According to HSE06 hybrid DFT, Cs2Pb2O3 (space group I2_13) has a theoretical energy gap of 2.51 eV.
According to DD-r²SCANH with spin-orbit coupling, V2WO8 (space group Cmm2) has a theoretical energy gap of 2.76 eV.
At the r²SCAN+U level, Lu9Cr3Sb4O28 (space group P2) shows a shear modulus G of 104 GPa and an elastic modulus of 263 GPa.
At the r2SCAN meta-GGA level, the (10-14) surface of Be10O7N2 (space group R3m) shows a surface formation energy of 1.75 J m-2.
According to r2SCAN meta-GGA, CaScB3O7 (space group P2_1) has a ρ_calc of 3.63 g cm⁻³, a formation energy ΔEcp relative to the most competing phases of 14 meV atom⁻¹ and a cohesive energy per atom of 6.78 eV/atom.
At the r2SCAN meta-GGA level, Hf2ZrO6 (space group Imma) shows a shear modulus G of 45 GPa and an elastic modulus of 125 GPa.
At the r²SCAN+rVV10 level, ordered Cd0.5Zn0.5Se (space group P-4m2) shows a r2SCAN Boltzmann-transport lattice thermal conductivity κl along the best-conducting direction at 300 K of 6.96 W m⁻¹ K⁻¹.
In the lab, ZnSeO3 (phase not stated) shows a formation enthalpy of -1.352 eV/atom (298 K). At the r²SCAN+rVV10 level, ZnSeO3 (space group Pnma) shows a ΔHf of -1.21 eV/atom.